DFT results

With r2SCAN meta-GGA, we obtain for ZrMoCo4Ga2 (P4/mmm) a net magnetization of 0.50 μB per atom. With r2SCAN meta-GGA, we obtain for CeCoZn (Pnma) a net magnetization of 0.00 μB per atom.